DFT results

Formula	Case	Method	Remark	Result
clean Mo(110)	inhibitor layer of HCOOH (bound by HCOOH → CHO2* + ½ H2), 1.54 nm² of surface per supercell	rev-vdW-DF2//r2SCAN+rVV10	r2SCAN+rVV10 missed its lab check on layers' densities and losses; its electronic state is in doubt; the full layer is bonded otherwise than a lone molecule	reaction energy per added molecule (from 7.2 to 7.8 per nm²) 0.35 eV
bare Ru(0001)	inhibitor layer of aniline (bound by aniline → C6H6N* + ½ H2), 1.57 nm² cell	optB88-vdW//r2SCAN+rVV10	r2SCAN+rVV10 missed its lab check on layers' densities and losses	reaction energy per added molecule (from 0 to 0.6 per nm²) -2.26 eV; reaction energy per added molecule (from 0.6 to 1.3 per nm²) -2.19 eV; reaction energy per added molecule (from 1.3 to 1.9 per nm²) -1.85 eV; reaction energy per added molecule (from 1.9 to 2.5 per nm²) -0.76 eV
OH-terminated amorphous Al₂O₃ (7.2 OH nm⁻²)	inhibitor layer of pinacolborane (bound by HBpin + H* → BC6H12O2* + H2), 1.11 nm² of surface per supercell	r2SCAN+rVV10	this method missed its lab check on layers' densities and losses; one patch of a glass that a learned potential made; the slab has a lower form	reaction energy per added molecule (from 0 to 0.9 per nm²) -1.74 eV; reaction energy per added molecule (from 0.9 to 1.8 per nm²) -1.78 eV; reaction energy per added molecule (from 1.8 to 2.7 per nm²) -1.53 eV; reaction energy per added molecule (from 2.7 to 3.6 per nm²) -0.74 eV
bare Cu2O(111)	ordered monolayer of the phosphonic acid C10H6F17O3P (R-PO(OH)2 → RPO3H* + H*, R = 1H,1H,2H,2H-perfluorodecyl, H* on a surface anion)	BEEF-vdW on rev-vdW-DF2 geometries	not checked against measurements; a non-stoichiometric surface may be more stable; a small difference, which magnifies errors; at one density or more, a proton has passed between the heads, so the equation gives their average form; at one density or more, includes a rearrangement of the surface; at one density or more, protons moved, so the layer isn't quite the equation's product	reaction energy per added molecule (on going from 1.61 to 2.15 per nm², negative if favourable) -3.2 eV